DFT results

| Formula | System | Theory | Minimum non-bonding separation of adsorbate H from surface O [angstrom] |
|---|---|---|---|
| SiH₃(NiPr₂)/α-cristobalite SiO₂(101) with 4.9 F nm⁻² | coverage 0.61 × 10¹⁴ cm⁻², molecular state | r2SCAN+rVV10 | 2.52 |